Simulation summary

r²SCAN run on ordered Ge0.5Si0.5(10-11) slab in P-3m1 finished: surface energy per unit area = 1.25 J/m²
r²SCAN run on Zn15Sn8GeSi8As32(111) slab in P-4 finished: surface energy per unit area = 0.70 J/m²
r²SCAN+rVV10 run on intermetallic NiAuAl in P4/nmm finished: formation energy from the elements = -0.38 eV per atom
r²SCAN run on intermetallic YScGa in I4/mmm finished: K0 = 67 GPa
r²SCAN+rVV10 run on yttrium scandium platinum antimonide YSc3Pt4Sb4 in P-43m finished: magnetic moment per atom = 0.00 μ_B/atom
RPBE run on intermetallic Cu3Au2(105) slab in I4/mmm, slab: large finished: RPBE ΔE_ads(*H) = -0.12 eV, RPBE ΔE_ads(*Cl) = -0.88 eV, DFT-RPBE ΔΔE_ads(H − Cl) = 0.76 eV
r²SCAN, against HSE06's band edges run on Ba5V3O12F in P63/m, interstitial H finished: donor level below the CBM = 1.86 eV, EA − EV = 3.82 eV, depth of the defect's deepest level from the nearer band edge = 1.86 eV, ΔE_form(H_i, q = +1, EF = E_VBM) for a H2 gas reservoir = -2.08 eV
band alignment in G0W0 (on r²SCAN's bands) run on CsTaN2 in I-42d, (100) surface (remark: a learned potential puts a cut that couldn't be used 0.18 J/m² lower) finished: E_vac − E_VBM (G0W0, lowest-energy surface) = 3.81 eV, electron affinity χ at the G_0W_0 level = 0.31 eV
r²SCAN run on cesium aluminum telluride CsAlTe2 in C2/c, (110)-oriented surface finished: surface energy per unit area = 0.10 J/m²
r²SCAN run on thallium molybdenum oxide Tl4MoO5 in I-4 finished: formation energy from the elements = -1.35 eV per atom
r²SCAN run on intermetallic Fe3Ni in Cmmm finished: shear modulus G = 52 GPa, Young's modulus (Y) = 144 GPa
r²SCAN run on Ta5C4N in I4/m finished: volumetric mass density = 14.54 g/cm3, E_compound − E_competing phases = 46 meV atom⁻¹, cohesive energy = 8.28 eV per atom, density of states at the Fermi level = 0.31 per eV per atom
r²SCAN run on lead bismuth sulfide PbBi2S4 in R-3m finished: magnetic moment per atom = 0.00 μ_B/atom
r²SCAN+rVV10 run on yttrium copper arsenide YCuAs2 in P4/nmm, (101)-oriented surface finished: vacuum work function = 4.59 eV
r²SCAN+U run on gadolinium copper oxide GdCuO3 in R-3c finished: K0 = 186 GPa
r²SCAN+rVV10 run on InVO2F4 in P21/m finished: formation energy from the elements = -2.69 eV per atom
r²SCAN run on intermetallic Zr2Cu3 in I4/mmm finished: volumetric mass density = 7.71 g/cm3, E_compound − E_competing phases = 62 meV atom⁻¹, cohesive energy = 4.73 eV per atom, density of states at the Fermi level = 0.42 per eV per atom
HSE06 run on ordered K1.75Li0.25Pb2O3 in P1, carriers: holes finished: minimum effective mass of holes over all directions at the HSE06 level = 0.33 m_0, HSE06 hole effective mass along the heaviest direction = 0.37 m_0, assured hole density-of-states effective mass (HSE06) = 0.34 m_0, Nv*K* for holes (HSE06) = 0.9, assured hole Fermi surface complexity factor (HSE06) = 0.9, minimum vertical separation between the two highest valence bands near the VBM (HSE06) = 0.74 eV
r²SCAN run on Na2BaGeSb2(PO4)6 in C2/m finished: formation energy from the elements = -2.27 eV per atom
HSE06 run on strontium indium oxide SrIn2O4 in Fd-3m finished: computed smallest valence-to-conduction band separation at the same k-point = 3.31 eV; vs experiment: SrIn2O4 (tunnel structure, Pnma): band gap = 3.6 eV
r²SCAN+U+rVV10 run on (H3O)PbFe5(HSO4)6(SO4)6 in P1 finished: shear modulus G = 19 GPa, Young's modulus (Y) = 45 GPa
r²SCAN run on lithium lanthanum nitride Li3LaN2 in Pmc21, (110)-oriented surface finished: surface energy per unit area = 0.78 J/m²
r²SCAN run on intermetallic Pd2CuAl(331) slab in Fm-3m finished: vacuum work function = 4.58 eV
PBEsol run on low-temperature LaIr2Si2 finished: K0 = 163 GPa